First-principles data

Compound, Space group, System, Theory, Remark, Energy of formation [eV per atom]
BiSbTe3, "R3m, rhombohedral", -, PBE+D3(BJ), -, -0.2
Nb2TaP3, "Cm, monoclinic", "Cm-ordered, unlike-pair fraction 50%", GGA-PBEsol, -, -1.1
VTiO4, "I-4m2, tetragonal", starting from the F222 structure, GGA-PBEsol, -, -2.7
Gd2SiMoO8, "I-4, tetragonal", -, GGA-PBEsol, -, -3.0
cubic perovskite CaCsF3, "Pm-3m, cubic", -, PET-MAD-S 1.6 (machine-learned potential), -, -3.8
ZnPbSe2, "R-3m, rhombohedral", -, SevenNet-0 (machine-learned potential), -, -0.5
Ca2TiSnO6, I4/m, -, GGA-PBEsol, -, -2.7
ordered Zr0.5Hf0.5S2, "P-6m2, hexagonal", -, DFT-LDA, -, -1.5
BaPbPI, Pmm2, -, DFT-LDA, doubtful: it includes the strain energy of another functional's geometry, -0.6
PdPtSi, "F-43m, cubic", -, GGA-PBEsol, -, -0.7
CuAlO2, R3m, -, PW91, -, -1.7
Ga3AlPBi3, Cm, -, GGA-PBE, -, 0.0